First-principles data

PBEsol ΔSCF on r²SCAN+rVV10 geometries gives a surface Cu atom (bonded to 8 Cu, and to Cl and Si of the adsorbate; 0.1 Å above the adsorbate-free surface's top heavy atom; one of 2 alike) beside reacted SiHCl3 (split into Cl2HSi (on Cu) and Cl (on Cu)) on pristine Cu(100) (coverage 0.99 × 10¹⁴ cm⁻²) (remark: its lab check passed, but had no case like this; other products may be lower) a binding energy of the Cu 2p3/2 photoemission line (zero at the Fermi level, calibrated using one measured line) of 932.65 eV and a copper 2p3/2 core-electron binding energy shift (ΔCEBE) from the same level in the substrate of -0.16 eV.
r²SCAN gives solute Ir atoms in ZrB₂ (space group P6/mmm, hexagonal) (Δμi ≤ 0 and vacancy E_f ≥ 0 as the only bounds on the rich limits, no limits from other compounds) (remark: not checked against measurements; may not be converged with the cell's size; this route is in doubt) an equilibrium interstitial diffusion activation energy Q in the Zr-rich limit, measured from its lowest-energy site of 8.51 eV and an equilibrium interstitial diffusion activation energy Q in the B-rich limit, measured from its lowest-energy site of 9.01 eV.
harmonic transition-state theory on RPBE//rev-vdW-DF2 gives the reaction TaCl5* → TaCl4* + Cl* on Si-terminated TaSi2(10-12) precovered with 7.9 Cl per nm² (1.53 nm² cell) (remark: the surface itself rearranges; the layer rearranges into a lower form than its reference; the layer has a lower arrangement that the search missed; the saddle has no imaginary mode on a rigid slab; counts from the reactant's rearranged layer; the top may be too high, as its layer is in a higher form than the reactant's; may include a further rebuilding of the surface; may be too fast, as any rise to the separated fragments isn't counted; the reactant is unbound in this method, so this means little) a 200 °C forward rate constant, log10(k/s⁻¹) of -24.1, a 300 °C forward rate constant, log10(k/s⁻¹) of -17.9 and a 400 °C forward rate constant, log10(k/s⁻¹) of -13.4.
rev-vdW-DF2 predicts that breakdown of Ir(CH₂CH)(C₂H₄) already adsorbed on iridium (100) into Ir(C₂H₄)* and CH₂CH* (remark: this method missed its lab check) has a forward barrier Ea,fwd, referenced to the adsorbed reactant of 0.28 eV.
HSE predicts that the (S_Si–Nᵢ) defect complex in diamond cubic Si (space group Fd3̄m, cubic) (charge 0, spin 1/2, about Cs symmetry, nucleus: Si with 1 N at 1.77 Å and 3 Si at 2.24 to 2.34 Å, 4.38 Å from the atom with the most spin) (remark: the cell is far too small for this state; the isotropic part lacks core polarization) has a smallest-magnitude principal value of the ²⁹Si hyperfine tensor of -45.7 MHz, a ²⁹Si hyperfine parameter A2 (principal values ordered by magnitude) of -45.8 MHz and a ²⁹Si A-tensor eigenvalue of greatest magnitude of -48.8 MHz.
r²SCAN+rVV10 gives a wurtzite Al₀.₆₇Sc₀.₃₃N(0001) film sandwiched between two Pt(111) electrodes under short-circuit boundary conditions (8 cation planes thick, ordered alloy with zigzag chains of the rarer cation, fcc Pt strained to fit the film, abrupt single-domain model, polarized from bottom to top, with one added H atom in the top electrode, one per 55 Å², neutral cell) (remark: not checked against measurements) a defect formation energy of the additional H, from H₂ at 0 K, without corrections of 0.10 eV, an electron donation from the defect to the bottom electrode (BE) atoms by Bader partitioning of 0.00, a defect-induced Bader electron gain of the top electrode's own atoms of 0.03, a Bader charge of the added H of -0.02 e and a depth of the added H past the electrode's first metal plane of 1.35 Å.
r²SCAN+rVV10 predicts that the etch step (*N)SiF3 + HF(g) + H2O(g) → *NH + H2O(g) + SiF4(g) (HF breaking the last Si-N back bond, with H2O as the proton's relay; once the site has reacted with 2 HF; the site also has a dative bond to *NH2) on amorphous Si₃N₄ functionalized with NH₂ (4.3/nm²) and NH (4.3/nm²) (Si site with initial bond lengths Si–F 1.61, 1.61 and 1.63 Å, Si–N 1.72 and 2.15 Å, cleavage of the 1.72 Å bond, 1.16 nm² surface cell) (remark: one patch of a glass that a learned potential made; one site of one small amorphous model; the surface is metastable, as it has a lower form) has a barrier ZPE correction (referenced to the adsorbed initial state) of -0.02 eV and a ΔE_ZPE (coadsorption of both molecules, before reaction) of 0.14 eV.
HSE predicts that a vacancy of Ga next to interstitial H in zinc-blende GaAs (space group F-43m) (in its lowest form at each charge) has a (−/2−) CTL above the VBM of 0.47 eV, a rate of change with pressure of ET − EV for the (-1/-2) level of -11 meV/GPa and a pressure dependence of the (-1/-2) level depth below EC, d(EC − ET)/dP of 129 meV/GPa.